CdAg2SiSe2Te2 (No. 42), As substitutional on Te (As_{Te}), substitution level 1/8 by HSE06 (remark: doubtful: it includes the strain energy of another functional's geometry) => energy of substitution 1.1 eV
Sn2S3Te, Sb substitutional on S (Sb_{S}) (site 2 of 3) in a sheet, substitution level 1/18 by r2SCAN => lattice parameter a 3.843 angstrom, lattice parameter b 6.488 angstrom, vertical distance between the top and bottom atoms 3.787 angstrom, mean dopant–neighbour distance over the 3 closest atoms 2.843 angstrom, relative change in area per atom 0.547 %
In4PAs2Sb (I-42m) by HSE06 => effective mass of electrons 0.03 m_e
Tm, (001) film, about 8 Å thick, with La for the outermost Tm by r2SCAN (remark: doubtful: the cell isn't fully relaxed) => net spin moment 1.2 μB/atom
Bi4Ti3Ca (No. 69) by optB88-vdW => density of states within about 0.4 eV of the Fermi energy 0.543 states/eV per atom
3R-InCuO2, Gd substitutional on In (Gd_{In}), substitution level 1/7 by PBEsol => total magnetic moment per cell 7 μ_B, largest local magnetic moment (spin contribution) 6.834 μ_B
(0001)-oriented AlAg6 surface (No. 148), 9.3 Å thick by HISS => calculated band gap 0.0 eV
Ba6S5Te (No. 12), Bi substitutional on Te (Bi_{Te}), substitution level 1/4 by EV93 => calculated maximum bandgap in the neighbourhood of the Fermi energy 1.163 eV, calculated occupied-unoccupied gap 0.552 eV
Hf2CsBr9 (No. 13) by r2SCAN+D3(BJ)-ATM => calculated maximum bandgap in the neighbourhood of the Fermi energy 3.425 eV, calculated occupied-unoccupied gap 3.425 eV
Hf2Zr2Al3 (Cmmm), neutral Zr vacancy, 28-atom cell by r2SCAN+SOC => density of states within about 0.4 eV of the Fermi energy 0.644 states/eV per atom
Mo2W5Nb (No. 12), neutral W vacancy (V_{W}) (next to 2 Mo, 1 Nb and 5 W), 24-atom host supercell by r2SCAN => average outward displacement of the defect's nearest neighbors -0.019 angstrom, largest host-atom relaxation distance 0.076 angstrom
Sn2TaS4Se2, Cl substitutional on S (Cl_{S}) (next to 3 Sn) in a sheet, substitution level 1/12 by PBEsol => electron work function 5.2 eV